formula  space group  theory  remark  E_rel (reference: R3m ordering, 40% unlike pairs) [meV atom⁻¹]
WSTe  Pm, No. 6  HSE06+D3(BJ)  doubtful: it includes the strain energy of another functional's geometry  -39.89